First-principles data

When Si2H6 on Ir(111) bearing a (2×2) quarter layer of O at fcc sites (coverage 0.98 per nm², reacted: split into SiOH (with O from the surface, on Ir), 4 × H (on Ir) and SiH (on Ir and O), 4 Si-H and 1 Si-Si bonds opened) is calculated with r2SCAN+rVV10, the shortest Si-Ir bond length between adsorbate and surface is 2.36 Å, the shortest Si-O bond length between adsorbate and surface is 1.68 Å and the shortest H-Ir bond length between adsorbate and surface is 1.59 Å.